Simulation summary

formula  system  method  position of the slab's highest filled level prior to reaction, with the vacuum level set to zero [eV]  LUMO level of the slab before the etch step (E_vac = 0) [eV]  E_HOMO − E_vac of the slab (after the step, any gaseous product desorbed) [eV]  slab LUMO energy vs. vacuum after reaction, with any gas-phase product removed [eV]
α-cristobalite SiO2(101) with 4.9 single silanols per nm²  etch step (*O)SiF3 + HCl(g) → *OH + SiClF3(g) (HCl breaking the last Si-O back bond), 1.63 nm² cell  r2SCAN+rVV10  -8.28  -1.60  -8.32  -1.60